crystal	symmetry	case	functional	lowest optical phonon frequency at Γ (imaginary shown as negative) [cm-1]
W<sub>2</sub>C (ditungsten carbide)	I4/mcm	-	DFT (r2SCAN)	65.87
MgAgP	P4/nmm	-	DFT (r2SCAN)	51.17
Al<sub>3</sub>BN<sub>3</sub>P	P3m1	-	PBEsol+D3(BJ)-ATM	133.3
PdF<sub>4</sub> (palladium tetrafluoride)	Fdd2	+2.4% biaxial strain in the (001) plane	r2SCAN+D3(BJ)-ATM	61.30
Zr2RuIn	P4/mmm	at 8 GPa	hybrid DFT (HSE06)	79.02
Sc<sub>2</sub>O	P-3m1	-	SevenNet-l3i5 (machine-learned potential)	163.3
Ba<sub>3</sub>Ti<sub>2</sub>O<sub>7</sub>	I4/mmm	-	MACE-MPA-0 (machine-learned potential)	-196.7
HgPb2I4	C2/m	-	DFT (r2SCAN)	15.59